Task: estimate the r2SCAN result for Ta3Fe3BiSb2 in P3m1, No. 156.
Answer: calculated density 12.19 g/cm3, energy relative to competing phases 109 meV atom⁻¹ and cohesive energy per atom 5.06 eV atom⁻¹

Q: What does r2SCAN give for Ga2N in I-42d, No. 122?
A: The enthalpy of formation is 0.01 eV atom⁻¹.